Simulation summary

[PET-MAD-S 1.6+D3(BJ) (machine-learned potential)] MgCdSSe (P3m1, trigonal), +1% (0001) biaxial strain: strain energy per atom = 1.330 meV/atom, mean biaxial stress (tension positive) = 0.831 GPa
[MS-PBEl] YTeH (P-6m2), -1.2% uniaxial strain along [0001]: strain energy per atom = 1.221 meV/atom, uniaxial stress σ (positive in tension) = -1.534 GPa
[PET-OMat-S (machine-learned potential)] SrPtCuZn (R3m), +1.6% uniaxial strain along [1-100]: strain energy per atom = 1.507 meV/atom, uniaxial stress σ (positive in tension) = 1.346 GPa
[SCAN] GaAl5PAs5 (P3m1, trigonal), +1.2% (0001) biaxial strain: strain energy per atom = 3.622 meV/atom, mean biaxial stress (tension positive) = 2.100 GPa
[PET-OMat-S (machine-learned potential)] cubic calcium fluoride, ε_biax = +3% in the (110) plane, all other strains zero: strain energy per atom = 13.19 meV/atom, mean biaxial stress (tension positive) = 4.661 GPa
[PET-OMat-S (machine-learned potential)] rhombohedral lanthanum gallate (R-3c, rhombohedral), ε_biax = +3.6% in the (0001) plane, all other strains zero: strain energy per atom = 36.30 meV/atom, mean biaxial stress (tension positive) = 12.28 GPa
[PET-OMAD-S (machine-learned potential)] SrLaAu2P2 (P-3m1, trigonal), uniaxial [11-20] strain of -1.2%: strain energy per atom = 1.224 meV/atom, uniaxial stress σ (positive in tension) = -1.462 GPa
[PBEsol] rock-salt indium arsenide (Fm-3m, cubic), uniaxial [110] strain of -4.5% (remark: doubtful): strain energy per atom = 11.17 meV/atom
[r²SCAN] KCaI2Br (P1, triclinic), ε_biax = +3% in the (001) plane, all other strains zero: strain energy per atom = 8.073 meV/atom, mean biaxial stress (tension positive) = 0.962 GPa
[CHGNet 0.3.0 (machine-learned potential)] dicalcium cuprate (Immm, orthorhombic), -1% (100) biaxial strain: strain energy per atom = 2.187 meV/atom, mean biaxial stress (tension positive) = -2.732 GPa
[SevenNet-0+D3(BJ) (machine-learned potential)] Hf2GeS4Se2 (Cm), -0.5% uniaxial strain along [010]: strain energy per atom = 0.153 meV/atom, uniaxial stress σ (positive in tension) = -0.464 GPa
[mBEEF] titanium dioxide-II (Pbcn, orthorhombic), shear strain of +1.8% between the [001] and [100] directions: strain energy per atom = 1.508 meV/atom, τ_shear = 2.588 GPa
[PBEsol] InAl2N3 (P3m1), -1.5% uniaxial strain along [0001]: strain energy per atom = 3.016 meV/atom, uniaxial stress σ (positive in tension) = -5.130 GPa
[PBEsol] foordite tin niobate, uniaxial [100] strain of -3.6%: strain energy per atom = 6.930 meV/atom, uniaxial stress σ (positive in tension) = -4.745 GPa
[HSE12] cadmium selenide (Fm-3m, cubic), -1% (001) biaxial strain: strain energy per atom = 1.966 meV/atom, mean biaxial stress (tension positive) = -1.412 GPa
[PET-OMat-S (machine-learned potential)] GaBr2I (P6_3/mmc, hexagonal), -1.5% (11-20) biaxial strain: strain energy per atom = 1.218 meV/atom, mean biaxial stress (tension positive) = -0.274 GPa
[SevenNet-0 (machine-learned potential)] C38-type manganese aluminum germanide, uniaxial [001] strain of +2%: strain energy per atom = 2.274 meV/atom, uniaxial stress σ (positive in tension) = 2.457 GPa
[PET-OMAD-S+D3(BJ) (machine-learned potential)] Mg3ZnO4 (Pmmm, orthorhombic), -3% [010] uniaxial strain, lateral dimensions fixed: strain energy per atom = 9.027 meV/atom, uniaxial stress σ (positive in tension) = -10.96 GPa
[r²SCAN] wurtzite cadmium sulphide (P6_3mc, hexagonal), uniaxial [0001] strain of -1%: strain energy per atom = 0.491 meV/atom, uniaxial stress σ (positive in tension) = -0.622 GPa
[PBEsol] RbLiGa2S4 (I-4), +1% biaxial strain in the (100) plane: strain energy per atom = 0.754 meV/atom, mean biaxial stress (tension positive) = 0.513 GPa
[r2SCAN+D3(BJ)-ATM] BaScLiSSe2 (Cmcm, orthorhombic), ε_biax = +2% in the (100) plane, all other strains zero: strain energy per atom = 7.312 meV/atom, mean biaxial stress (tension positive) = 2.411 GPa
[PET-OMat-S (machine-learned potential)] β-zirconium monosilicide (Cmcm, orthorhombic), uniaxial [010] strain of +1.2%: strain energy per atom = 2.245 meV/atom, uniaxial stress σ (positive in tension) = 3.358 GPa
[LDA] CsMg4PAs2 (P4/mmm, tetragonal), -1% (100) biaxial strain: strain energy per atom = 1.236 meV/atom, mean biaxial stress (tension positive) = -0.794 GPa
[EAM (force field)] D022 tantalum trialuminide, shear strain of +1.5% between the [100] and [001] directions: strain energy per atom = 0.395 meV/atom, τ_shear = 0.500 GPa
[SevenNet-0 (machine-learned potential)] paramontroseite vanadium dioxide (Pnma, orthorhombic), +2.4% (010) biaxial strain: strain energy per atom = 2.478 meV/atom, mean biaxial stress (tension positive) = 0.542 GPa
[mBEEF] tetragonal PTO, uniaxial [100] strain of -2%: strain energy per atom = 2.534 meV/atom, uniaxial stress σ (positive in tension) = -2.719 GPa
[PBEsol+D3(BJ)-ATM+SOC] tetragonal rutile tin dioxide, +1.5% (100) biaxial strain: strain energy per atom = 4.314 meV/atom, mean biaxial stress (tension positive) = 3.822 GPa
[r2SCAN+D3(BJ)] magnesium telluride (R-3m, rhombohedral), uniaxial [11-20] strain of +2%: strain energy per atom = 1.393 meV/atom, uniaxial stress σ (positive in tension) = 0.674 GPa
[LDA] Ge3Se4O2 (P1, triclinic), -1.2% (010) biaxial strain: strain energy per atom = 1.476 meV/atom, mean biaxial stress (tension positive) = -0.903 GPa
[r²SCAN] B2PSb (R3m, rhombohedral), uniaxial [0001] strain of +0.5%: strain energy per atom = 0.349 meV/atom, uniaxial stress σ (positive in tension) = 1.581 GPa
[r²SCAN] MgZn2N2 (P-3m1), +2% biaxial strain in the (0001) plane, other dimensions held: strain energy per atom = 9.820 meV/atom, mean biaxial stress (tension positive) = 7.020 GPa
[PBEsol] CdBeZn2S4 (P3m1), +2.25% shear strain between [1-100] and [0001]: strain energy per atom = 0.769 meV/atom, τ_shear = 0.571 GPa